WCl₄ (tungsten tetrachloride) (No. 12)
functional: r²SCAN+rVV10
density: 4.71 g/cm3
formation energy with respect to competing phases: -28 meV/atom
E_coh per atom: 3.84 eV per atom
observed: density 4.62 g/cm³ (288 to 298 K), cohesive energy 3.76 eV per atom (heats of formation)

V₅Ga₃ (No. 140)
functional: r2SCAN
net magnetic moment μ: 0.00 μB per atom